Calculated properties

[HSE06 ΔSCF] SiO₂ on (001) silicon under 1.5% in-plane biaxial compression, added O atom (bonded to 2 Si at 1.62 to 1.65 Å with an angle of 131°; 0.1 Å into the Si from the interface) at interstitial O (charge 0; 0.1 Å into the Si from the interface) in a stack (remark: atoms' shifts narrowly missed their lab check; one small model of the interface; includes this model's interface dipole): ΔEB(O 1s) referenced to the average line position inside the a-SiO₂ layer without the defect = -1.05 eV
[r2SCAN+rVV10//rev-vdW-DF2] Ru(CH2CHCHCH2)(PhEt) adsorbed on Ru(0001) precovered with 1.3 PhEt per nm², 1.59 nm² cell, PhEt: ethylbenzene (remark: the same calculation in rev-vdW-DF2 missed its lab check on clean surfaces; an adsorbate's ring lies on the surface, and has nearly left its metal; a bond is so stretched that an adsorbate may be little more than its pieces): change in adsorbate binding energy from the clean surface (positive = weakened, negative = strengthened) = 0.95 eV
[CCSD(T)//ωB97X-D3(BJ)] gas-phase DEA channel yielding allyl⁻ and RuBr(CO) from Ru(allyl)Br(CO) (remark: not checked against measurements; some of this molecule's thresholds have a large triples correction; a ground state's spin is unsure): 0 K thermochemical limit for the reaction = 3.03 eV
[r2SCAN+rVV10] clean Si₀.₇₅Ge₀.₂₅(001)-2×1, gain peak (mostly the Si-H stretch of SiH bonded to three Si) in the infrared difference spectrum (after less before, reacting groups only, field normal to the surface, 20 cm-1 line width) of the step PH3(g) → PH2* + H* (at the two atoms of one dimer (bare Si and bare Si)), 2.4 nm² supercell (remark: not checked against measurements; the product may have lower forms): height-matched single-line IR intensity gained per simulation cell = 12 km/mol
[RPBE at r2SCAN's lattice] zinc-blende InP in F-43m, O on P's site next to Si on In's site, charge +2, Cs symmetry, local vibrational mode: the 2nd highest of 7 found about its light atoms, an asymmetric P-Si-P stretch (remark: the defect has a further local mode, which wasn't calculated): ω_harm (64-site cell, 1 k-point) = 419 cm-1
[r2SCAN+rVV10 on rev-vdW-DF2 geometries] bare Ag(111), ordered monolayer of the carboxylic acid C12H22O2 (R-COOH → RCOO* + ½ H2, R = undec-10-enyl), 5.56 molecules per nm², 2 per cell (remark: not checked against measurements): SAM formation energy per molecule vs the unfunctionalized surface and gas-phase precursor (negative if exothermic) = -1.38 eV, bare-substrate work function = 4.53 eV
[r2SCAN] a-InGaZnO (In:Ga:Zn = 1:3:6), O atom (neighbours Zn at 1.85 Å (which has 3 O), Zn at 1.98 Å (5 O), In at 2.17 Å (4 O); 2.78 Å from the defect) at an O vacancy holding one H (charge 0; as H on metal; the missing O was bonded to 1 In, 1 Ga and 2 Zn; nearest metals Ga at 1.9 Å, Zn at 2.0 Å, Zn at 2.3 Å, In at 2.8 Å and Ga at 3.6 Å) (remark: a learned potential made the glass; it may ionize in a larger cell; this form is never the stable one in HSE06): Ns↑ − Ns↓ in the atom's PAW sphere = 0.008 electrons, α minus β p-electron population in the atom's PAW sphere = 0.053 electrons
[HSE06] silicon, Te(Si)–Au(Si) complex, charge 0, spin 1/2, about Cs symmetry, nucleus: Si with 4 Si at 2.34 to 2.36 Å, 5.77 Å from the atom with the most spin, mean of 2 alike (remark: the isotropic part lacks core polarization): ²⁹Si Fermi contact term = -10.6 MHz, axial component b of the ²⁹Si hyperfine tensor (A∥ = a + 2b) = -2.02 MHz
[PBEsol] Zr diffusion along the fcc Cu Σ3[11̄0](112) STGB (remark: the same calculation in r2SCAN missed its lab check): solute segregation energy from the preferred site in bulk copper (negative for binding) = -0.65 eV
[r2SCAN] amorphous In-Zn oxide (In:Zn = 5:1), O atom (bonded to 4 In at 2.10 to 2.39 Å), defect-free, quenched sample 6 (remark: such values missed their lab check; a learned potential made the glass): oxygen-17 quadrupolar coupling C_Q = -4.27 MHz, ηQ = 0.26
[binary-encounter-Bethe (BEB) theory on G0W0 levels//ωB97X-D3(BJ)] gaseous C2H5Br, name: bromoethane (remark: not checked against measurements): total ionization cross section at an incident electron energy of 100 eV = 9.81 Å², total ionization cross section at an incident electron energy of 200 eV = 7.52 Å², total ionization cross section at an incident electron energy of 500 eV = 4.29 Å², total ionization cross section at an incident electron energy of 1000 eV = 2.57 Å²
[r2SCAN+rVV10] amorphous Y2O3, reaction Y-O + NH3 → Y-NH2 + H-O of one molecule with one Y-O bond, at one 2.33 Å bond picked for a low product, with the attacked Y bonded to 7 O, and the leaving O to 4 Y at angles of 103°, 132° and 139° to the bond (remark: this method missed its lab check on reaction energies; a learned potential made the glass; other bonds change too; the search is unsure in glasses with a metal; includes a lasting rearrangement of the glass): reaction energy relative to the gas-phase molecule and the pristine glass (negative = exothermic) = -0.62 eV